Computed values

Q: What does SevenNet-0 (machine-learned potential) give for ordered ZnSe0.2Te0.8 in I-4?
A: The lowest Γ-point phonon frequency excluding acoustic modes (imaginary reported as negative) is 52.30 cm^-1.

Q: What does MACE-MPA-0 (machine-learned potential) give for IrCo2PdGa4 intermetallic in R-3m?
A: The lowest Γ-point phonon frequency excluding acoustic modes (imaginary reported as negative) is 59.02 cm^-1.

Q: What does r²SCAN give for Cu9AuSn2 intermetallic in P4/mmm?
A: The lowest Γ-point phonon frequency excluding acoustic modes (imaginary reported as negative) is 63.56 cm^-1.

Task: estimate the PET-OMAD-S+D3(BJ) (machine-learned potential) result for C2H7N3O2 in P-1 (at 1 GPa).
Answer: lowest Γ-point phonon frequency excluding acoustic modes (imaginary reported as negative) 72.78 cm^-1

Task: estimate the EAM (force field) result for FePtCo14 in Amm2.
Answer: lowest Γ-point phonon frequency excluding acoustic modes (imaginary reported as negative) 74.37 cm^-1

Task: estimate the MACE-MPA-0 (machine-learned potential) result for ZrTiN2H2 in P4mm.
Answer: lowest Γ-point phonon frequency excluding acoustic modes (imaginary reported as negative) 160.7 cm^-1

Task: estimate the GGA-PBEsol result for Ni3Cu3Ga2 intermetallic in Pmmm.
Answer: lowest Γ-point phonon frequency excluding acoustic modes (imaginary reported as negative) 137.6 cm^-1

Task: estimate the PET-OMat-S (machine-learned potential) result for Ta2Ru5Co intermetallic in P4/mmm.
Answer: lowest Γ-point phonon frequency excluding acoustic modes (imaginary reported as negative) 102.8 cm^-1

Q: What does SevenNet-l3i5 (machine-learned potential) give for Ge3Pb3C4 in R3m (remark: doubtful: it relaxed to a cell whose proportions differ from the given one's by over 8%)?
A: The lowest Γ-point phonon frequency excluding acoustic modes (imaginary reported as negative) is 14.02 cm^-1.

Task: estimate the PET-MAD-S 1.6 (machine-learned potential) result for Pd7Cd in Fm-3m.
Answer: lowest Γ-point phonon frequency excluding acoustic modes (imaginary reported as negative) 97.26 cm^-1

Q: What does DFT-LDA give for LaTaN2O in P4mm?
A: The lowest Γ-point phonon frequency excluding acoustic modes (imaginary reported as negative) is 95.08 cm^-1.

Task: estimate the PET-OMat-S (machine-learned potential) result for zirconium iridium silicide (ZrIr2Si) in Cmcm.
Answer: lowest Γ-point phonon frequency excluding acoustic modes (imaginary reported as negative) 74.82 cm^-1

Q: What does PET-MAD-S 1.6 (machine-learned potential) give for CuGa2SbS2 in I-4m2?
A: The lowest Γ-point phonon frequency excluding acoustic modes (imaginary reported as negative) is 66.50 cm^-1.

Task: estimate the GGA-PBEsol result for a freestanding sheet of PuBr3 (plutonium(III) bromide).
Answer: lowest Γ-point phonon frequency excluding acoustic modes (imaginary reported as negative) 39.84 cm^-1

Q: What does PET-OMAD-S (machine-learned potential) give for BaSrPt2Ge6 in Amm2?
A: The lowest Γ-point phonon frequency excluding acoustic modes (imaginary reported as negative) is 73.82 cm^-1.

Task: estimate the SevenNet-l3i5 (machine-learned potential) result for Cs4KCuO2Se in P4/mmm.
Answer: lowest Γ-point phonon frequency excluding acoustic modes (imaginary reported as negative) -31.86 cm^-1